First-principles data

1. Li2 Nb1 O6 Ta1 (R-3), (11-20) surface plane, thickness t = 10.4 Å: HSE06@PBE (remark: doubtful: the cells may differ in a second way, such as a distortion that only some of them made, so their differences needn't come from the stated change) calculated energy band gap 5.14 eV